Computed values

TaS2, sheet by LDA => formation energy -1.26 eV atom⁻¹
rhombohedral NaBiSn$_{2}$O$_{6}$ (R3, rhombohedral), P = 4 GPa by LDA => unit cell dimension a 5.577 Å, unit-cell edge length c 13.70 Å, density ρ 7.633 g/cm3, avg. NN distance r$_{NN}$ 2.083 Å, average distance from the Sn site to its 6 nearest neighbors 2.047 Å
orthorhombic Al$_{2}$InN$_{3}$ (Immm, orthorhombic) by PBE => calculated min. direct gap 2.395 eV
hexagonal Ru$_{2}$B$_{3}$ (P6$_{3}$/mmc, hexagonal), (0001) in-plane biaxial strain of -0.5% by PBEsol => ε$_{zz}$ (z normal to the (0001) plane) 0.208 %